We ran r2SCAN on HSE06 geometries on a defect pair of substitutional aluminum and the vacancy in carbon (Fd-3m) (charge 0, spin 1/2, about Cs symmetry, nucleus: C with 4 C at 1.54 to 1.56 Å, 2.46 Å from the atom with the most spin) (remark: in a test radical the isotropic part was over 25% off the all-electron value) and found that its isotropic ¹³C hyperfine coupling a is 13.5 MHz and its axial ¹³C hyperfine coupling b (A∥ = a + 2b) is 2.86 MHz.

When a defect pair of arsenic on the silicon site and magnesium on the silicon site in 4H-silicon carbide (4H polytype, charge +1, spin 1, on the hexagonal site of Si and the quasi-cubic site of Si, about Cs symmetry, nucleus: C with 3 Si at 1.84 to 1.85 Å and 1 Mg at 2.11 Å, 3.49 Å from the atom with the most spin, mean of 2 alike) is calculated with DD-PBE0 on HSE06 geometries, the isotropic ¹³C hyperfine coupling a is 13.7 MHz, the axial ¹³C hyperfine coupling b (A∥ = a + 2b) is 16.4 MHz and the net spin on the atom (in its Voronoi cell) is 0.351 electrons.